{"formula": "wurtzite GaN", "sg": "P63mc", "case": "Sn on Ga's site next to interstitial H, charge +1, spin 1/2, about Cs symmetry, nucleus: Ga with 4 N at 1.93 to 1.95 Å, 3.27 Å from the atom with the most spin, mean of 2 alike", "xc": "DD-PBE0 on HSE06 geometries", "remark": "this charge is never the stable one; the isotropic part lacks core polarization", "Fermi contact term for ⁶⁹Ga [MHz]": 33.8, "anisotropic part (A∥ − a_iso)/2 of the ⁶⁹Ga hyperfine interaction [MHz]": 3.14}
{"formula": "cubic gallium monoarsenide", "case": "interstitial Co, charge +1, spin 1, about Td symmetry, nucleus: Ga with 4 As at 2.45 to 2.47 Å, 4.71 Å from the atom with the most spin, mean of 12 alike", "xc": "HSE06", "remark": "the isotropic part lacks core polarization", "Fermi contact term for ⁶⁹Ga [MHz]": 10.3, "anisotropic part (A∥ − a_iso)/2 of the ⁶⁹Ga hyperfine interaction [MHz]": 0.72}
{"formula": "monoclinic gallium sesquioxide", "case": "oxygen divacancy, charge +1, spin 1/2, on the O site with 3 Ga at a mean 1.91 Å and the O site with 3 Ga at a mean 1.87 Å, about C1 symmetry, nucleus: Ga with 2 O at 1.90 to 1.92 Å and 1 Ga at 2.56 Å, with the most spin", "xc": "r2SCAN on HSE06 geometries", "remark": "this charge is never the stable one; the isotropic part lacks core polarization; in a test radical the isotropic part was over 25% off the all-electron value", "Fermi contact term for ⁶⁹Ga [MHz]": 320, "anisotropic part (A∥ − a_iso)/2 of the ⁶⁹Ga hyperfine interaction [MHz]": 67.6}